Relaxed structures from a DFT study of these cases:
- the reaction Zr(PEt3)* + PEt3(g) → Zr(PEt3)2* at the added Zr atom (originally bonded to 6 F) on β-ZrF4(100) with one added ZrF4 unit
- the reaction Zr(PEt3)2* + 4 F* → ZrF4(PEt3)2(g) at the added Zr atom (originally bonded to 6 F) on β-ZrF4(100) with one added ZrF4 unit
- the reaction Zr* + 4 F* → ZrF4(g) at the added Zr atom (originally bonded to 6 F) on β-ZrF4(100) with one added ZrF4 unit
- the reaction Zr* + 4 F* + 2 PEt3(g) → ZrF4(PEt3)2(g) at the added Zr atom (originally bonded to 6 F) on β-ZrF4(100) with one added ZrF4 unit
- the etch reaction ZrF4(s) + 2 PEt3(g) → ZrF4(PEt3)2(g) of bulk ZrF4 (C2/c)
- the added Zr atom (originally bonded to 6 F) carrying 1 PEt3 on β-ZrF4(100) with one added ZrF4 unit
- the added Zr atom (originally bonded to 6 F) carrying 2 PEt3 on β-ZrF4(100) with one added ZrF4 unit

They can include metastable forms and reference structures, such as a clean host or a free molecule. Learned potentials proposed many of the starting structures, and made any amorphous part.

A slab (C12F132H30P2Zr33), relaxed in r2SCAN+rVV10 with the first 54 atoms held:
209
Lattice="12.5928 0 0 3.1541 12.1914 0 0 0 35" pbc="T T F"
F 8.293 0.229 6.013
F 3.203 1.425 6
F 3.574 6.325 6.014
F 11.076 7.521 6
F 10.513 4.226 6.604
F 6.764 6.041 6.618
F 5.794 10.322 6.604
F 14.638 12.137 6.617
F 1.495 4.386 6.896
F 9.369 10.482 6.896
F 5.878 0.895 7.079
F 13.751 6.991 7.079
F 4.005 3.724 7.285
F 11.879 9.819 7.285
Zr 4.113 1.719 7.613
Zr 2.83 5.574 7.57
Zr 11.987 7.815 7.613
Zr 10.704 11.67 7.57
F 10.845 2.102 8.087
F 6.126 8.197 8.088
F 8.74 5.354 8.188
F 4.021 11.45 8.188
F 11.486 5.972 8.32
F 6.767 12.068 8.32
F 4.787 5.819 8.4
F 12.66 11.915 8.4
Zr 11.532 0.152 8.48
Zr 10.416 4.125 8.471
Zr 6.812 6.248 8.48
Zr 5.697 10.221 8.471
F 7.436 0.999 9.049
F 2.662 2.151 9
F 2.717 7.094 9.049
F 10.536 8.247 9.001
F 0.376 1.393 9.327
F 5.309 2.244 9.284
F 8.855 3.015 9.265
F 12.305 3.808 9.312
F 6.688 4.335 9.289
F 8.249 7.488 9.327
F 13.182 8.34 9.285
F 4.135 9.111 9.265
F 7.586 9.904 9.312
F 14.561 10.431 9.289
F 2.225 4.56 9.396
F 10.1 10.656 9.396
F 10.72 0.757 10.428
Zr 7.088 2.545 10.386
Zr 1.327 2.974 10.4
F 10.132 5.055 10.414
F 6.001 6.853 10.428
Zr 2.369 8.641 10.386
Zr 9.201 9.069 10.4
F 5.413 11.15 10.414
F 1.833 1.187 11.447
F 14.07 7.057 11.447
F 6.219 0.957 11.453
F 8.645 1.645 11.485
F 3.092 3.328 11.483
F 5.623 3.487 11.546
F 8.03 4.054 11.457
F 13.377 4.646 11.53
F 9.706 7.295 11.454
F 3.919 7.741 11.498
F 10.977 9.442 11.483
F 3.309 10.151 11.467
F 12.288 2.454 11.565
F 7.558 8.559 11.563
F 13.496 9.566 11.557
F 8.681 10.736 11.551
Zr 9.382 5.389 12.343
Zr 4.665 11.49 12.343
F 12.214 0.097 12.376
Zr 10.607 1.467 12.368
F 10.302 3.49 12.376
F 7.494 6.192 12.357
Zr 5.894 7.56 12.368
F 5.569 9.583 12.393
F 12.971 11.777 12.749
F 5.091 5.692 12.755
F 11.388 5.695 12.776
F 6.667 11.777 12.779
F 4.6 1.784 13.131
F 2.682 5.167 13.083
F 10.573 11.291 13.132
Zr 4.301 3.812 13.157
Zr 13.399 5.98 13.156
F 12.492 7.89 13.205
Zr 12.166 9.916 13.167
Zr 8.681 12.086 13.174
F 1.508 0.659 13.968
F 6.883 1.259 14.007
F 9.291 1.784 13.965
F 13.094 4.034 14.021
F 8.628 4.316 13.999
F 9.371 6.733 13.979
F 2.212 7.333 13.963
F 4.593 7.897 13.996
F 10.5 8.95 13.992
F 14.118 9.754 14.048
F 3.911 10.437 14.04
F 11.805 1.879 14.08
F 2.673 2.826 14.053
F 6.201 3.642 14.077
F 7.102 7.945 14.085
F 8.357 10.172 14.056
F 4.835 0.23 15.122
Zr 0.98 2.316 15.139
Zr 7.832 2.736 15.14
F 4.11 4.632 15.059
F 12.768 6.243 15.111
Zr 8.862 8.404 15.149
Zr 3.084 8.817 15.091
F 12.054 10.684 15.111
F 9.629 3.12 16.12
F 10.576 7.601 16.149
F 13.911 8.301 16.149
F 4.866 9.31 16.132
F 0.177 0.668 16.185
F 8.231 0.92 16.192
F 1.892 3.885 16.247
F 3.534 7.099 16.245
F 9.771 10.004 16.239
F 2.601 1.431 16.265
F 6.082 2.255 16.271
F 8.21 6.82 16.347
F 7.476 4.302 16.408
F 7.443 9.192 16.41
F 12.176 3.073 16.489
F 2.661 10.285 16.551
Zr 3.372 5.146 17.017
F 5.406 5.518 17.01
Zr 12.39 7.228 17.047
Zr 4.517 1.159 17.066
Zr 11.211 11.224 17.055
F 11.455 5.412 17.24
F 13.282 11.795 17.235
F 6.839 11.444 17.254
F 4.057 3.198 17.371
F 14.115 6.053 17.383
F 12.02 9.322 17.368
F 9.375 12.172 17.435
Zr 7.261 5.753 17.946
F 6.232 7.598 17.92
Zr 5.945 9.659 17.853
Zr 15.203 11.852 17.887
Zr 10.697 3.507 17.959
F 4.578 11.406 18.119
F 9.183 4.957 18.205
F 11.779 1.56 18.458
F 9.326 2.353 18.624
F 4.311 1.138 18.94
F 3.551 5.345 18.889
F 12.453 7.301 18.934
F 4.438 9.062 18.892
F 11.333 11.353 18.927
F 6.573 4.42 19.097
F 9.75 8.613 19.095
F 7.281 9.627 19.326
F 11.577 4.025 19.559
F 7.896 6.808 19.553
F 14.82 11.073 19.568
H 12.49 9.535 20.202
H 4.847 7.021 20.45
Zr 8.707 8.489 20.756
H 6.071 11.242 20.797
H 11.867 6.425 20.875
H 4.219 9.565 21.113
H 12.872 11.756 21.158
C 12.493 9.636 21.288
H 5.026 4.792 21.442
H 6.643 5.481 21.523
C 5.031 6.948 21.525
H 11.184 11.371 21.466
H 13.48 9.323 21.64
F 8.668 10.195 21.659
C 12.209 11.082 21.698
C 5.527 11.166 21.739
H 4.743 11.926 21.739
H 14.065 7.145 21.785
C 5.622 5.588 21.888
C 11.927 6.786 21.901
P 11.228 8.479 21.927
C 4.912 9.781 21.929
F 8.775 6.993 22.009
H 4.059 7.091 22.012
P 6.099 8.37 21.978
C 13.348 6.638 22.432
H 13.629 5.584 22.463
H 11.22 6.182 22.474
H 6.242 11.413 22.523
H 12.374 11.232 22.766
H 4.33 9.738 22.856
H 5.636 5.439 22.968
H 13.454 7.043 23.442
C 11.147 8.913 23.715
C 6.384 8.102 23.774
H 10.604 9.86 23.768
H 7.051 7.241 23.851
H 7.895 9.653 24.006
H 12.167 9.119 24.059
H 9.494 7.598 24.238
H 5.427 7.816 24.226
C 6.98 9.309 24.492
H 6.282 10.147 24.508
C 10.484 7.866 24.604
H 11.075 6.95 24.651
H 7.218 9.057 25.527
H 10.383 8.247 25.622

A slab (C12F132H30P2Zr33), relaxed in r2SCAN+rVV10 with the first 54 atoms held:
209
Lattice="12.5928 0 0 3.1541 12.1914 0 0 0 35" pbc="T T F"
F 8.293 0.229 6.013
F 3.203 1.425 6
F 3.574 6.325 6.014
F 11.076 7.521 6
F 10.513 4.226 6.604
F 6.764 6.041 6.618
F 5.794 10.322 6.604
F 14.638 12.137 6.617
F 1.495 4.386 6.896
F 9.369 10.482 6.896
F 5.878 0.895 7.079
F 13.751 6.991 7.079
F 4.005 3.724 7.285
F 11.879 9.819 7.285
Zr 4.113 1.719 7.613
Zr 2.83 5.574 7.57
Zr 11.987 7.815 7.613
Zr 10.704 11.67 7.57
F 10.845 2.102 8.087
F 6.126 8.197 8.088
F 8.74 5.354 8.188
F 4.021 11.45 8.188
F 11.486 5.972 8.32
F 6.767 12.068 8.32
F 4.787 5.819 8.4
F 12.66 11.915 8.4
Zr 11.532 0.152 8.48
Zr 10.416 4.125 8.471
Zr 6.812 6.248 8.48
Zr 5.697 10.221 8.471
F 7.436 0.999 9.049
F 2.662 2.151 9
F 2.717 7.094 9.049
F 10.536 8.247 9.001
F 0.376 1.393 9.327
F 5.309 2.244 9.284
F 8.855 3.015 9.265
F 12.305 3.808 9.312
F 6.688 4.335 9.289
F 8.249 7.488 9.327
F 13.182 8.34 9.285
F 4.135 9.111 9.265
F 7.586 9.904 9.312
F 14.561 10.431 9.289
F 2.225 4.56 9.396
F 10.1 10.656 9.396
F 10.72 0.757 10.428
Zr 7.088 2.545 10.386
Zr 1.327 2.974 10.4
F 10.132 5.055 10.414
F 6.001 6.853 10.428
Zr 2.369 8.641 10.386
Zr 9.201 9.069 10.4
F 5.413 11.15 10.414
F 1.834 1.188 11.446
F 14.07 7.057 11.447
F 6.219 0.955 11.451
F 8.644 1.645 11.485
F 3.092 3.328 11.483
F 5.625 3.486 11.547
F 8.03 4.055 11.456
F 13.376 4.647 11.528
F 9.705 7.295 11.456
F 3.918 7.741 11.497
F 10.976 9.444 11.484
F 3.309 10.152 11.464
F 12.288 2.454 11.565
F 7.558 8.559 11.563
F 13.496 9.565 11.559
F 8.682 10.735 11.553
Zr 9.381 5.388 12.345
Zr 4.665 11.49 12.341
F 12.214 0.098 12.374
Zr 10.606 1.466 12.368
F 10.301 3.49 12.377
F 7.494 6.192 12.358
Zr 5.894 7.56 12.368
F 5.568 9.582 12.393
F 5.092 5.691 12.751
F 11.387 5.694 12.777
F 6.668 11.775 12.78
F 12.97 11.776 12.753
F 4.599 1.783 13.128
F 2.682 5.167 13.08
F 10.572 11.292 13.137
Zr 4.302 3.813 13.157
Zr 13.398 5.98 13.154
F 12.49 7.889 13.205
Zr 12.165 9.915 13.171
Zr 8.681 12.087 13.174
F 1.511 0.66 13.965
F 6.882 1.263 14.002
F 9.291 1.781 13.967
F 13.096 4.034 14.019
F 8.625 4.312 13.999
F 9.368 6.73 13.982
F 2.21 7.331 13.965
F 4.59 7.892 13.991
F 10.494 8.948 13.989
F 14.116 9.753 14.049
F 3.906 10.437 14.032
F 11.806 1.88 14.079
F 2.677 2.828 14.055
F 6.197 3.642 14.083
F 7.1 7.947 14.086
F 8.355 10.175 14.061
F 4.838 0.233 15.123
Zr 0.982 2.317 15.137
Zr 7.831 2.732 15.143
F 4.108 4.641 15.059
F 12.768 6.244 15.109
Zr 3.084 8.817 15.088
F 12.049 10.67 15.12
Zr 8.86 8.405 15.15
F 9.628 3.112 16.122
F 10.576 7.603 16.149
F 4.878 9.319 16.103
F 0.18 0.665 16.178
F 8.225 0.91 16.192
F 1.891 3.887 16.246
F 3.535 7.104 16.248
F 13.908 8.306 16.152
F 9.772 10 16.249
F 2.601 1.432 16.263
F 6.085 2.251 16.277
F 7.479 4.301 16.41
F 8.21 6.821 16.351
F 7.444 9.192 16.415
F 12.176 3.07 16.485
F 2.67 10.286 16.544
Zr 3.371 5.146 17.017
F 5.403 5.518 17.02
Zr 12.388 7.224 17.042
Zr 4.516 1.156 17.068
Zr 11.213 11.219 17.073
F 11.448 5.407 17.215
F 6.831 11.443 17.244
F 13.285 11.792 17.219
F 4.058 3.197 17.367
F 14.114 6.056 17.38
F 12.015 9.314 17.39
F 9.374 12.167 17.448
Zr 5.933 9.658 17.841
F 6.233 7.601 17.923
Zr 15.202 11.854 17.877
Zr 10.701 3.511 17.955
Zr 7.262 5.751 17.95
F 4.577 11.415 18.134
F 9.188 4.965 18.21
F 11.774 1.559 18.452
F 9.328 2.368 18.632
F 4.382 9.048 18.809
F 4.297 1.133 18.94
F 3.533 5.335 18.892
F 12.422 7.262 18.931
F 11.357 11.373 18.942
F 6.578 4.414 19.098
F 9.709 8.643 19.168
F 7.231 9.642 19.347
F 11.605 4.03 19.543
F 14.799 11.065 19.548
F 7.88 6.805 19.562
H 4.735 7.117 20.395
H 12.746 9.109 20.379
H 11.46 6.305 20.789
Zr 8.632 8.487 20.806
H 6.091 11.318 20.787
H 4.181 9.677 20.991
H 11.902 10.436 21.122
H 13.832 6.885 21.302
C 12.427 9.504 21.346
H 4.829 4.887 21.403
H 6.465 5.532 21.493
C 4.893 7.041 21.474
H 4.722 12.025 21.65
F 8.628 10.175 21.739
H 14.312 10.458 21.743
C 5.489 11.249 21.693
C 5.444 5.668 21.849
C 11.735 6.625 21.795
C 4.836 9.877 21.842
H 13.416 5.284 21.894
H 3.914 7.21 21.939
C 13.217 6.349 22.026
F 8.628 6.982 22.047
P 5.983 8.438 21.951
P 11.144 8.352 21.97
C 13.623 9.786 22.254
H 11.108 6.039 22.472
H 14.171 8.879 22.511
H 6.158 11.481 22.522
H 4.199 9.843 22.734
H 5.446 5.524 22.931
H 13.538 6.629 23.031
H 13.318 10.27 23.183
C 6.187 8.186 23.761
C 11.126 8.68 23.778
H 6.869 7.341 23.878
H 10.877 9.741 23.883
H 7.627 9.8 24.04
H 5.217 7.879 24.168
H 12.147 8.558 24.151
H 9.136 7.95 24.266
H 10.401 6.761 24.511
C 6.714 9.414 24.498
H 5.98 10.221 24.498
C 10.165 7.823 24.594
H 6.934 9.169 25.539
H 10.226 8.096 25.649

A slab (C12F132H30P2Zr33), relaxed in r2SCAN+rVV10 with the first 54 atoms held:
209
Lattice="12.5928 0 0 3.1541 12.1914 0 0 0 35" pbc="T T F"
F 8.293 0.229 6.013
F 3.203 1.425 6
F 3.574 6.325 6.014
F 11.076 7.521 6
F 10.513 4.226 6.604
F 6.764 6.041 6.618
F 5.794 10.322 6.604
F 14.638 12.137 6.617
F 1.495 4.386 6.896
F 9.369 10.482 6.896
F 5.878 0.895 7.079
F 13.751 6.991 7.079
F 4.005 3.724 7.285
F 11.879 9.819 7.285
Zr 4.113 1.719 7.613
Zr 2.83 5.574 7.57
Zr 11.987 7.815 7.613
Zr 10.704 11.67 7.57
F 10.845 2.102 8.087
F 6.126 8.197 8.088
F 8.74 5.354 8.188
F 4.021 11.45 8.188
F 11.486 5.972 8.32
F 6.767 12.068 8.32
F 4.787 5.819 8.4
F 12.66 11.915 8.4
Zr 11.532 0.152 8.48
Zr 10.416 4.125 8.471
Zr 6.812 6.248 8.48
Zr 5.697 10.221 8.471
F 7.436 0.999 9.049
F 2.662 2.151 9
F 2.717 7.094 9.049
F 10.536 8.247 9.001
F 0.376 1.393 9.327
F 5.309 2.244 9.284
F 8.855 3.015 9.265
F 12.305 3.808 9.312
F 6.688 4.335 9.289
F 8.249 7.488 9.327
F 13.182 8.34 9.285
F 4.135 9.111 9.265
F 7.586 9.904 9.312
F 14.561 10.431 9.289
F 2.225 4.56 9.396
F 10.1 10.656 9.396
F 10.72 0.757 10.428
Zr 7.088 2.545 10.386
Zr 1.327 2.974 10.4
F 10.132 5.055 10.414
F 6.001 6.853 10.428
Zr 2.369 8.641 10.386
Zr 9.201 9.069 10.4
F 5.413 11.15 10.414
F 6.216 0.954 11.444
F 1.831 1.19 11.445
F 14.071 7.057 11.448
F 8.644 1.645 11.486
F 3.09 3.332 11.491
F 8.031 4.055 11.459
F 13.379 4.648 11.529
F 9.704 7.293 11.454
F 3.92 7.74 11.493
F 10.98 9.444 11.477
F 3.31 10.152 11.461
F 8.682 10.735 11.55
F 12.284 2.458 11.564
F 5.628 3.483 11.556
F 7.557 8.559 11.562
F 13.499 9.565 11.562
Zr 9.38 5.388 12.347
Zr 4.664 11.49 12.341
F 12.214 0.099 12.369
Zr 10.605 1.466 12.37
F 10.297 3.491 12.387
F 7.492 6.193 12.363
Zr 5.892 7.56 12.365
F 5.568 9.583 12.397
F 5.091 5.689 12.748
F 11.387 5.692 12.776
F 6.669 11.781 12.769
F 12.971 11.777 12.755
F 4.599 1.788 13.126
F 2.682 5.165 13.097
F 10.571 11.295 13.132
Zr 4.304 3.816 13.168
Zr 13.397 5.977 13.155
F 12.489 7.887 13.207
Zr 12.164 9.915 13.169
Zr 8.682 12.092 13.166
F 1.513 0.659 13.964
F 6.883 1.274 13.992
F 9.288 1.784 13.97
F 13.093 4.027 14.016
F 8.62 4.316 14.017
F 9.373 6.734 13.974
F 2.206 7.33 13.961
F 4.583 7.879 13.982
F 10.485 8.947 13.964
F 3.893 10.433 14.024
F 11.806 1.871 14.08
F 2.682 2.83 14.068
F 6.198 3.649 14.1
F 7.094 7.956 14.082
F 14.111 9.749 14.058
F 8.34 10.178 14.051
F 4.845 0.239 15.111
Zr 0.982 2.313 15.138
F 4.123 4.642 15.079
F 12.775 6.237 15.109
Zr 8.858 8.416 15.134
Zr 3.083 8.807 15.084
F 12.038 10.663 15.112
Zr 7.828 2.729 15.152
F 4.908 9.308 16.049
F 9.625 3.094 16.129
F 0.191 0.652 16.182
F 8.209 0.893 16.186
F 10.574 7.616 16.152
F 13.913 8.294 16.157
F 9.77 10.009 16.203
F 2.594 1.446 16.26
F 6.081 2.237 16.282
F 1.888 3.907 16.25
F 8.2 6.805 16.292
F 3.544 7.089 16.253
F 7.462 9.171 16.444
F 12.182 3.054 16.483
F 7.472 4.277 16.476
F 2.707 10.259 16.555
Zr 3.371 5.14 17.039
Zr 12.383 7.215 17.046
Zr 4.507 1.138 17.06
F 5.412 5.487 17.109
Zr 11.207 11.206 17.075
F 13.309 11.772 17.145
F 11.449 5.389 17.179
F 6.784 11.441 17.155
F 4.056 3.18 17.379
F 14.109 6.075 17.427
F 12.04 9.327 17.392
F 9.354 12.139 17.455
Zr 5.903 9.667 17.809
Zr 7.314 5.803 17.948
Zr 15.192 11.838 17.876
Zr 10.709 3.5 17.956
F 6.22 7.608 17.955
F 9.208 4.951 18.21
F 4.576 11.419 18.164
F 11.762 1.542 18.446
F 9.332 2.375 18.658
F 4.317 9.03 18.71
F 4.271 1.079 18.93
F 3.496 5.287 18.92
F 12.253 7.256 18.931
F 11.461 11.548 18.906
F 9.777 9.24 19.025
F 6.673 4.697 19.341
F 8.216 7.081 19.26
F 7.176 9.761 19.329
F 11.653 4.009 19.519
F 14.769 11.06 19.548
H 5.015 7.039 20.289
Zr 8.774 8.72 20.644
H 12.549 10.419 20.574
H 4.456 9.598 20.857
H 11.432 6.109 20.99
H 13.137 7.921 21.114
H 6.039 6.031 21.287
C 5.304 6.839 21.326
H 6.225 11.349 21.278
H 10.581 11.881 21.299
H 8.991 0.473 21.485
H 3.583 5.582 21.593
C 12.241 10.513 21.616
F 8.541 10.318 21.706
F 8.973 7.144 21.77
C 4.954 9.666 21.826
C 11.525 11.84 21.841
H 12.835 5.579 21.903
C 11.994 6.276 21.907
P 6.217 8.335 21.856
C 12.508 7.709 21.983
P 11.234 9.033 21.989
H 4.694 11.798 22.043
C 4.076 6.4 22.12
C 5.508 11.071 22.05
H 3.347 7.206 22.23
H 13.151 10.448 22.224
H 4.192 9.428 22.574
H 11.343 6.025 22.743
H 13.131 7.867 22.872
H 11.315 12.007 22.899
H 6.027 11.156 23.007
H 4.35 6.043 23.114
C 6.642 8.113 23.636
H 7.017 7.089 23.717
H 7.505 8.76 23.822
C 10.833 9.286 23.77
H 10.022 10.02 23.795
H 9.641 7.486 24.061
H 11.707 9.764 24.227
H 4.667 7.787 24.513
C 10.451 8.029 24.547
H 11.299 7.349 24.639
C 5.557 8.395 24.671
H 5.253 9.442 24.653
H 10.132 8.294 25.557
H 5.933 8.181 25.674

A slab (C12F132H30P2Zr33), relaxed in r2SCAN+rVV10 with the first 54 atoms held:
209
Lattice="12.5928 0 0 3.1541 12.1914 0 0 0 35" pbc="T T F"
F 8.293 0.229 6.013
F 3.203 1.425 6
F 3.574 6.325 6.014
F 11.076 7.521 6
F 10.513 4.226 6.604
F 6.764 6.041 6.618
F 5.794 10.322 6.604
F 14.638 12.137 6.617
F 1.495 4.386 6.896
F 9.369 10.482 6.896
F 5.878 0.895 7.079
F 13.751 6.991 7.079
F 4.005 3.724 7.285
F 11.879 9.819 7.285
Zr 4.113 1.719 7.613
Zr 2.83 5.574 7.57
Zr 11.987 7.815 7.613
Zr 10.704 11.67 7.57
F 10.845 2.102 8.087
F 6.126 8.197 8.088
F 8.74 5.354 8.188
F 4.021 11.45 8.188
F 11.486 5.972 8.32
F 6.767 12.068 8.32
F 4.787 5.819 8.4
F 12.66 11.915 8.4
Zr 11.532 0.152 8.48
Zr 10.416 4.125 8.471
Zr 6.812 6.248 8.48
Zr 5.697 10.221 8.471
F 7.436 0.999 9.049
F 2.662 2.151 9
F 2.717 7.094 9.049
F 10.536 8.247 9.001
F 0.376 1.393 9.327
F 5.309 2.244 9.284
F 8.855 3.015 9.265
F 12.305 3.808 9.312
F 6.688 4.335 9.289
F 8.249 7.488 9.327
F 13.182 8.34 9.285
F 4.135 9.111 9.265
F 7.586 9.904 9.312
F 14.561 10.431 9.289
F 2.225 4.56 9.396
F 10.1 10.656 9.396
F 10.72 0.757 10.428
Zr 7.088 2.545 10.386
Zr 1.327 2.974 10.4
F 10.132 5.055 10.414
F 6.001 6.853 10.428
Zr 2.369 8.641 10.386
Zr 9.201 9.069 10.4
F 5.413 11.15 10.414
F 1.833 1.188 11.448
F 14.07 7.057 11.447
F 6.218 0.957 11.453
F 8.644 1.645 11.484
F 3.092 3.328 11.483
F 5.623 3.487 11.546
F 8.03 4.054 11.457
F 13.377 4.646 11.531
F 9.706 7.295 11.455
F 3.919 7.741 11.498
F 10.977 9.443 11.482
F 3.309 10.151 11.466
F 12.289 2.454 11.565
F 7.558 8.559 11.563
F 13.496 9.567 11.557
F 8.681 10.736 11.551
Zr 9.382 5.389 12.344
Zr 4.665 11.49 12.343
F 12.214 0.097 12.376
Zr 10.607 1.467 12.368
F 10.302 3.49 12.375
F 7.494 6.192 12.356
Zr 5.894 7.56 12.369
F 5.569 9.582 12.392
F 12.97 11.777 12.75
F 5.091 5.692 12.755
F 11.388 5.695 12.776
F 6.667 11.777 12.78
F 4.6 1.784 13.133
F 2.682 5.167 13.085
F 10.572 11.292 13.132
Zr 4.301 3.813 13.157
Zr 13.398 5.98 13.157
F 12.492 7.89 13.203
Zr 12.166 9.916 13.167
Zr 8.681 12.086 13.174
F 1.508 0.659 13.968
F 6.883 1.259 14.007
F 9.29 1.785 13.965
F 13.093 4.035 14.022
F 8.629 4.316 13.999
F 9.371 6.734 13.979
F 2.211 7.335 13.962
F 4.594 7.897 13.996
F 10.5 8.951 13.991
F 14.117 9.754 14.049
F 3.912 10.436 14.04
F 11.805 1.881 14.08
F 2.672 2.826 14.052
F 6.203 3.644 14.075
F 7.102 7.944 14.085
F 8.356 10.172 14.057
F 4.836 0.229 15.124
Zr 0.98 2.317 15.138
Zr 7.831 2.737 15.14
F 4.11 4.63 15.062
F 12.767 6.245 15.11
Zr 3.084 8.817 15.091
F 12.053 10.685 15.111
Zr 8.862 8.404 15.15
F 9.63 3.12 16.119
F 10.577 7.603 16.148
F 13.911 8.301 16.149
F 4.866 9.308 16.135
F 0.175 0.669 16.183
F 8.23 0.923 16.193
F 1.894 3.884 16.247
F 3.533 7.098 16.243
F 9.77 10.005 16.239
F 2.601 1.431 16.264
F 6.08 2.257 16.27
F 8.211 6.82 16.35
F 7.477 4.302 16.409
F 7.442 9.191 16.41
F 12.176 3.075 16.489
F 2.661 10.286 16.548
Zr 3.372 5.145 17.019
F 5.405 5.516 17.013
Zr 12.391 7.23 17.048
Zr 4.517 1.159 17.068
Zr 11.212 11.225 17.054
F 11.453 5.417 17.244
F 13.283 11.798 17.23
F 6.841 11.444 17.255
F 4.056 3.197 17.379
F 14.113 6.05 17.377
F 12.021 9.324 17.367
F 9.376 12.174 17.437
Zr 7.261 5.753 17.949
F 6.228 7.599 17.921
Zr 5.946 9.66 17.854
Zr 15.201 11.852 17.885
Zr 10.698 3.508 17.959
F 4.578 11.41 18.118
F 9.184 4.957 18.208
F 11.779 1.559 18.46
F 9.329 2.354 18.625
F 4.313 1.133 18.942
F 3.547 5.351 18.891
F 12.472 7.307 18.934
F 4.441 9.072 18.899
F 11.338 11.354 18.926
F 6.575 4.421 19.101
F 9.757 8.595 19.079
F 7.288 9.626 19.322
F 11.585 4.025 19.557
F 7.895 6.809 19.554
F 14.814 11.063 19.56
H 12.498 9.527 20.18
H 4.836 7.123 20.446
Zr 8.725 8.488 20.75
H 11.762 6.37 20.834
H 6.221 11.308 20.842
H 4.307 9.691 21.112
H 12.875 11.74 21.155
C 12.505 9.617 21.267
H 4.934 4.884 21.427
H 6.576 5.514 21.498
C 5.017 7.037 21.521
H 14.046 7.087 21.474
H 11.19 11.346 21.466
H 13.495 9.306 21.613
F 8.717 10.202 21.639
C 12.216 11.058 21.692
C 11.934 6.754 21.838
C 5.664 11.237 21.777
H 4.909 12.025 21.781
C 5.562 5.656 21.872
P 11.247 8.452 21.903
C 4.998 9.872 21.939
F 8.784 6.991 22.004
H 4.05 7.21 22.008
P 6.132 8.42 21.981
H 13.679 5.552 22.248
C 13.404 6.608 22.214
H 11.289 6.167 22.497
H 6.378 11.445 22.573
H 12.384 11.199 22.76
H 4.4 9.836 22.857
H 5.58 5.501 22.952
H 13.622 7.043 23.193
C 11.197 8.863 23.699
H 7.069 7.256 23.839
C 6.42 8.132 23.773
H 10.659 9.812 23.77
H 12.223 9.061 24.027
H 7.961 9.656 23.996
H 9.557 7.532 24.226
H 5.462 7.865 24.232
C 7.049 9.321 24.494
H 6.365 10.17 24.53
H 11.146 6.904 24.642
C 10.545 7.812 24.591
H 7.301 9.055 25.522
H 10.44 8.196 25.607
